DFT results

Bi₂GeO₄F₂ in #139 by PBE -> calculated electronic band gap 0.32 eV
orthorhombic barium silicide in #62 by r2SCAN+rVV10 -> calculated density 3.70 g/cc, energy relative to competing phases -19 meV/atom, cohesive energy per atom 4.42 eV/atom; vs observed: density = 3.54 g/cm³ (orthorhombic BaSi2 type)